Compound	Space group	Theory	Other spins edge below the valence band top [eV]	Other spins edge above the conduction band bottom [eV]
Ni2Mn3Cr(PO4)6	P1	r2SCAN+U	0.28	0.24
NbSeI	R3m	r2SCAN+rVV10	0.22	0.16